DFT results

DFT (r2SCAN) predicts that tetragonal YFe₂As₂ (I4/mmm) has a zz component of the Y electric-field-gradient tensor in its principal axis system of -3.44 ×10²¹ V/m², an EFG asymmetry (Y) of 0.63, a zz component of the Fe electric-field-gradient tensor in its principal axis system of 4.48 ×10²¹ V/m², an EFG asymmetry (Fe) of 0.40, a zz component of the As electric-field-gradient tensor in its principal axis system of 6.14 ×10²¹ V/m² and an EFG asymmetry (As) of 0.18. r2SCAN+rVV10 gives CuAl5Te8 (P-42m) a zz component of the Cu electric-field-gradient tensor in its principal axis system of -1.14 ×10²¹ V/m², an EFG asymmetry (Cu) of 0.00, an abs(C_Q) for Cu of 6.05 MHz and a highest-frequency Cu NQR line of 3.03 MHz. r2SCAN+rVV10 gives SmOI (P4/nmm) a zz component of the O electric-field-gradient tensor in its principal axis system of 0.59 ×10²¹ V/m², an EFG asymmetry (O) of 0.00, an abs(C_Q) for O of 0.367 MHz, a highest-frequency O NQR line of 0.110 MHz, a zz component of the I electric-field-gradient tensor in its principal axis system of -5.48 ×10²¹ V/m² and an EFG asymmetry (I) of 0.00. DFT (r2SCAN) gives orthorhombic ZrPdCu₂ (Pmmn) a zz component of the Zr electric-field-gradient tensor in its principal axis system of -3.90 ×10²¹ V/m², an EFG asymmetry (Zr) of 0.17, an abs(C_Q) for Zr of 16.6 MHz, a highest-frequency Zr NQR line of 4.95 MHz, a zz component of the Pd electric-field-gradient tensor in its principal axis system of 11.8 ×10²¹ V/m² and an EFG asymmetry (Pd) of 0.54. DFT (r2SCAN) predicts that rhombohedral Zr₃Fe₇ZnAl (R3m) has a zz component of the Zn electric-field-gradient tensor in its principal axis system of -2.68 ×10²¹ V/m², an EFG asymmetry (Zn) of 0.00, an abs(C_Q) for Zn of 7.90 MHz, a highest-frequency Zn NQR line of 2.37 MHz, a zz component of the Al electric-field-gradient tensor in its principal axis system of 0.04 ×10²¹ V/m² and an EFG asymmetry (Al) of 0.00. DFT (r2SCAN) predicts that orthorhombic Th₂Ru₂Tl (Cmmm) has a zz component of the Th electric-field-gradient tensor in its principal axis system of -16.7 ×10²¹ V/m², an EFG asymmetry (Th) of 0.49, an abs(C_Q) for Th of 1253 MHz, a highest-frequency Th NQR line of 360 MHz, a zz component of the Ru electric-field-gradient tensor in its principal axis system of -13.1 ×10²¹ V/m² and an EFG asymmetry (Ru) of 0.24. r2SCAN+U predicts that CuF2 (P42/mnm) has a zz component of the Cu electric-field-gradient tensor in its principal axis system of 26.5 ×10²¹ V/m², an EFG asymmetry (Cu) of 0.23, an abs(C_Q) for Cu of 141 MHz, a highest-frequency Cu NQR line of 71.0 MHz, a zz component of the F electric-field-gradient tensor in its principal axis system of -9.57 ×10²¹ V/m² and an EFG asymmetry (F) of 0.94. DFT (r2SCAN) predicts that cubic Ba₂AgTeO₆ (Fm-3m) has a zz component of the Ag electric-field-gradient tensor in its principal axis system of 0.00 ×10²¹ V/m², a zz component of the Ba electric-field-gradient tensor in its principal axis system of 0.00 ×10²¹ V/m², a zz component of the Te electric-field-gradient tensor in its principal axis system of 0.00 ×10²¹ V/m², a zz component of the O electric-field-gradient tensor in its principal axis system of 15.1 ×10²¹ V/m², an EFG asymmetry (O) of 0.00 and an abs(C_Q) for O of 9.32 MHz. r2SCAN+rVV10 gives orthorhombic Na₃BaSr₂Bi₃ (Amm2) a zz component of the Ba electric-field-gradient tensor in its principal axis system of 8.35 ×10²¹ V/m², an EFG asymmetry (Ba) of 0.15, an abs(C_Q) for Ba of 47.7 MHz, a highest-frequency Ba NQR line of 23.9 MHz, a zz component of the Sr electric-field-gradient tensor in its principal axis system of 4.27 ×10²¹ V/m² and an EFG asymmetry (Sr) of 0.07. DFT (r2SCAN) gives GeAs2O4 (P21/c) a zz component of the Ge electric-field-gradient tensor in its principal axis system of -18.1 ×10²¹ V/m², an EFG asymmetry (Ge) of 0.58, an abs(C_Q) for Ge of 85.8 MHz and a highest-frequency Ge NQR line of 13.9 MHz. DFT (r2SCAN) gives tetragonal LaBi₂O₄I (P4/mmm) a zz component of the La electric-field-gradient tensor in its principal axis system of -10.4 ×10²¹ V/m², an EFG asymmetry (La) of 0.00, an abs(C_Q) for La of 51.9 MHz, a highest-frequency La NQR line of 11.1 MHz, a zz component of the Bi electric-field-gradient tensor in its principal axis system of -15.8 ×10²¹ V/m² and an EFG asymmetry (Bi) of 0.00. DFT (r2SCAN) gives monoclinic PbLuF₅ (C2/c) a zz component of the Pb electric-field-gradient tensor in its principal axis system of 7.37 ×10²¹ V/m², an EFG asymmetry (Pb) of 0.43, a zz component of the Lu electric-field-gradient tensor in its principal axis system of 10.1 ×10²¹ V/m², an EFG asymmetry (Lu) of 0.54, an abs(C_Q) for Lu of 856 MHz and a highest-frequency Lu NQR line of 178 MHz. DFT (r2SCAN) gives cubic Sr₁₂Ga₆Sn (Im-3) a zz component of the Sr electric-field-gradient tensor in its principal axis system of 3.79 ×10²¹ V/m², an EFG asymmetry (Sr) of 0.57, an abs(C_Q) for Sr of 28.0 MHz, a highest-frequency Sr NQR line of 4.53 MHz, a zz component of the Ga electric-field-gradient tensor in its principal axis system of 5.52 ×10²¹ V/m² and an EFG asymmetry (Ga) of 0.32. DFT (r2SCAN) gives cubic Li₄Ga₃Si₃O₁₂Cl (P-43n) a zz component of the Li electric-field-gradient tensor in its principal axis system of 0.024 ×10²¹ V/m², an EFG asymmetry (Li) of 0.00, an abs(C_Q) for Li of 0.024 MHz, a highest-frequency Li NQR line of 0.012 MHz, a zz component of the Ga electric-field-gradient tensor in its principal axis system of -1.09 ×10²¹ V/m² and an EFG asymmetry (Ga) of 0.00. r2SCAN+U+rVV10 predicts that C2H6KO10P2V2 (P-1) has a zz component of the K electric-field-gradient tensor in its principal axis system of -0.91 ×10²¹ V/m², an EFG asymmetry (K) of 0.85, an abs(C_Q) for K of 1.33 MHz and a highest-frequency K NQR line of 0.740 MHz. DFT (r2SCAN) gives La2AgAuSi2 (P-6m2) a zz component of the La electric-field-gradient tensor in its principal axis system of -2.04 ×10²¹ V/m², an EFG asymmetry (La) of 0.00, an abs(C_Q) for La of 10.2 MHz, a highest-frequency La NQR line of 2.18 MHz, a zz component of the Ag electric-field-gradient tensor in its principal axis system of 21.7 ×10²¹ V/m² and an EFG asymmetry (Ag) of 0.00. r2SCAN+rVV10 predicts that monoclinic VP₅O₁₅ (Pc) has a zz component of the V electric-field-gradient tensor in its principal axis system of 5.26 ×10²¹ V/m², an EFG asymmetry (V) of 0.56, an abs(C_Q) for V of 6.61 MHz and a highest-frequency V NQR line of 1.37 MHz. r2SCAN+rVV10 gives AsPO4 (P21/m) a zz component of the As electric-field-gradient tensor in its principal axis system of -26.3 ×10²¹ V/m², an EFG asymmetry (As) of 0.24, an abs(C_Q) for As of 198 MHz, a highest-frequency As NQR line of 100 MHz, a zz component of the P electric-field-gradient tensor in its principal axis system of -3.41 ×10²¹ V/m² and an EFG asymmetry (P) of 0.95. DFT (r2SCAN) predicts that BaAgSn3 (I4mm) has a zz component of the Ba electric-field-gradient tensor in its principal axis system of 1.30 ×10²¹ V/m², an EFG asymmetry (Ba) of 0.00, an abs(C_Q) for Ba of 7.43 MHz, a highest-frequency Ba NQR line of 3.71 MHz, a zz component of the Ag electric-field-gradient tensor in its principal axis system of -1.43 ×10²¹ V/m² and an EFG asymmetry (Ag) of 0.00. r2SCAN+rVV10 predicts that trigonal LiTl₂IrCl₆ (P-3m1) has a zz component of the Cl electric-field-gradient tensor in its principal axis system of 17.6 ×10²¹ V/m², an EFG asymmetry (Cl) of 0.11, an abs(C_Q) for Cl of 34.7 MHz and a highest-frequency Cl NQR line of 17.4 MHz. DFT (r2SCAN) predicts that Sr2Au7In2 (C2/m) has a zz component of the Sr electric-field-gradient tensor in its principal axis system of 6.78 ×10²¹ V/m², an EFG asymmetry (Sr) of 0.25, an abs(C_Q) for Sr of 50.0 MHz, a highest-frequency Sr NQR line of 8.29 MHz, a zz component of the In electric-field-gradient tensor in its principal axis system of 17.8 ×10²¹ V/m² and an EFG asymmetry (In) of 0.15. DFT (r2SCAN) gives rhombohedral La₃Ni₇Al₂ (R-3m) a zz component of the Al electric-field-gradient tensor in its principal axis system of -2.39 ×10²¹ V/m², an EFG asymmetry (Al) of 0.00, an abs(C_Q) for Al of 8.47 MHz and a highest-frequency Al NQR line of 2.54 MHz. DFT (r2SCAN) gives tetragonal La₂Au₃GaGe₄ (P-4m2) a zz component of the La electric-field-gradient tensor in its principal axis system of 3.07 ×10²¹ V/m², an EFG asymmetry (La) of 0.76, an abs(C_Q) for La of 15.3 MHz, a highest-frequency La NQR line of 3.08 MHz, a zz component of the Ga electric-field-gradient tensor in its principal axis system of -8.21 ×10²¹ V/m² and an EFG asymmetry (Ga) of 0.00. DFT (r2SCAN) predicts that orthorhombic Ca₂Pd (Pnma) has a zz component of the Pd electric-field-gradient tensor in its principal axis system of -3.61 ×10²¹ V/m², an EFG asymmetry (Pd) of 0.27, an abs(C_Q) for Pd of 57.6 MHz and a highest-frequency Pd NQR line of 17.0 MHz. r2SCAN+rVV10 predicts that Ba2Au4SnBi3 (P-4m2) has a zz component of the Ba electric-field-gradient tensor in its principal axis system of -1.18 ×10²¹ V/m², an EFG asymmetry (Ba) of 0.32, an abs(C_Q) for Ba of 6.75 MHz, a highest-frequency Ba NQR line of 3.43 MHz, a zz component of the Sn electric-field-gradient tensor in its principal axis system of -14.2 ×10²¹ V/m² and an EFG asymmetry (Sn) of 0.00. r2SCAN+U+rVV10 gives rhombohedral Na₂CuMnI₆ (R3) a zz component of the Cu electric-field-gradient tensor in its principal axis system of 3.10 ×10²¹ V/m², an EFG asymmetry (Cu) of 0.00, an abs(C_Q) for Cu of 16.5 MHz, a highest-frequency Cu NQR line of 8.25 MHz, a zz component of the Mn electric-field-gradient tensor in its principal axis system of 0.45 ×10²¹ V/m² and an EFG asymmetry (Mn) of 0.00. DFT (r2SCAN) predicts that hexagonal YIrP (P6₃/mmc) has a zz component of the Y electric-field-gradient tensor in its principal axis system of -1.91 ×10²¹ V/m², an EFG asymmetry (Y) of 0.00, a zz component of the P electric-field-gradient tensor in its principal axis system of 1.94 ×10²¹ V/m² and an EFG asymmetry (P) of 0.00. r2SCAN+rVV10 predicts that rhombohedral Mg₂TeI₂ (R-3m) has a zz component of the I electric-field-gradient tensor in its principal axis system of -4.10 ×10²¹ V/m², an EFG asymmetry (I) of 0.00, an abs(C_Q) for I of 68.2 MHz and a highest-frequency I NQR line of 20.4 MHz. DFT (r2SCAN) gives orthorhombic Y₂Rh₂Sb (Immm) a zz component of the Y electric-field-gradient tensor in its principal axis system of 5.45 ×10²¹ V/m², an EFG asymmetry (Y) of 0.90, a zz component of the Rh electric-field-gradient tensor in its principal axis system of 12.5 ×10²¹ V/m², an EFG asymmetry (Rh) of 0.28, a zz component of the Sb electric-field-gradient tensor in its principal axis system of 9.02 ×10²¹ V/m² and an EFG asymmetry (Sb) of 0.10. r2SCAN+U gives rhombohedral Ba₂La₂CoW₂O₁₂ (R-3m) a zz component of the Ba electric-field-gradient tensor in its principal axis system of 2.05 ×10²¹ V/m², an EFG asymmetry (Ba) of 0.00, an abs(C_Q) for Ba of 11.7 MHz, a highest-frequency Ba NQR line of 5.86 MHz, a zz component of the La electric-field-gradient tensor in its principal axis system of -10.2 ×10²¹ V/m² and an EFG asymmetry (La) of 0.00. DFT (r2SCAN) predicts that La3IrPt2Sn3 (P-62m) has a zz component of the La electric-field-gradient tensor in its principal axis system of -5.88 ×10²¹ V/m², an EFG asymmetry (La) of 0.90, an abs(C_Q) for La of 29.3 MHz, a highest-frequency La NQR line of 5.73 MHz, a zz component of the Sn electric-field-gradient tensor in its principal axis system of -10.1 ×10²¹ V/m² and an EFG asymmetry (Sn) of 0.61. r2SCAN+rVV10 gives monoclinic KAuPSeS₂ (C2/m) a zz component of the K electric-field-gradient tensor in its principal axis system of -0.58 ×10²¹ V/m², an EFG asymmetry (K) of 0.65, an abs(C_Q) for K of 0.845 MHz, a highest-frequency K NQR line of 0.451 MHz, a zz component of the P electric-field-gradient tensor in its principal axis system of -1.65 ×10²¹ V/m² and an EFG asymmetry (P) of 0.31.